| Crystal | Symmetry | System | Functional | Remark | Result |
|---|---|---|---|---|---|
| magnesium cadmium zinc oxide Mg2CdZn3O6 | R3 | +2.4% uniaxial deformation along [0001] | PET-OMat-S (machine-learned potential) | without LO-TO splitting | maximum zone-center phonon frequency (no LO-TO splitting) 552 1/cm |
| MgZnFe4O8 | R3m | - | PBE+U | - | volume per atom 11 A^3/atom |
| barium calcium zirconium oxide BaCaZr2O6 | Amm2 | - | PBEsol | - | lowest q = 0 optical phonon frequency ν_opt (minus sign if imaginary) -97.14 1/cm |
| MoSeTe | P6_3mc | ε_biax = +0.8% in the (0001) plane | PBE+D3(BJ) | - | energy relative to the unstrained structure 1.416 meV per atom; average in-plane normal stress (+ tensile, − compressive) 1.453 GPa |